Computed values

We ran LDA on Ga$_3$AlP$_2$Sb$_2$ in #25 and found that its lowest zone-center optical phonon frequency (negative if imaginary) is 47.41 cm-1.
We ran rVV10 on Li$_2$Bi$_2$O$_2$SSe in #99 and found that its lowest zone-center optical phonon frequency (negative if imaginary) is 41.61 cm-1.
When Ga5P3AsSb in R3m is calculated with MACE-MPA-0 (machine-learned potential), the lowest zone-center optical phonon frequency (negative if imaginary) is 40.52 cm-1.
When TiVMoCo in F-43m is calculated with SG4, the lowest zone-center optical phonon frequency (negative if imaginary) is 222.4 cm-1.
When ordered BeSe$_{0.5}$Te$_{0.5}$ in #122 (+2.25% (100) biaxial strain, out-of-plane dimension fixed) is calculated with r2SCAN, the lowest zone-center optical phonon frequency (negative if imaginary) is 115.8 cm-1, the ε$_∞$ (isotropic average) is 6.256 and the direction-averaged n(0) is 2.501.
When ordered InP$_{0.25}$Sb$_{0.75}$ in #160 (under biaxial strain of -1.5% in the (0001) plane) is calculated with r2SCAN, the lowest zone-center optical phonon frequency (negative if imaginary) is 29.44 cm-1.
When Cu4Zn2Si2Se5S3 in P1 (+6.75% shear strain between [001] and [100]) is calculated with PBEsol, the lowest zone-center optical phonon frequency (negative if imaginary) is 51.21 cm-1.
We ran PBEsol on CuGaTe$_2$ in #115 and found that its lowest zone-center optical phonon frequency (negative if imaginary) is 53.10 cm-1.